DFT results

According to PBEsol+SOC, AgNi4Sn (space group F-43m) has a density of states within about 0.2 eV of the Fermi level of 1.086 states/eV per atom.
At the PBEsol level, CaTlSbI4Br2 (space group C2) (remark: without LO-TO splitting) shows a highest zone-center phonon frequency of 194 cm-1.